Calculated properties

Ti2Ta2N5 in No. 12 was studied in DFT (r2SCAN), where its width of the hyperbolic energy window equals 0.00 eV, its chroma equals 27, its L* value equals 70, its a* (+ red, − green) equals 14, its b* equals 23 and its lowest of the three principal plasma energies equals 3.88 eV.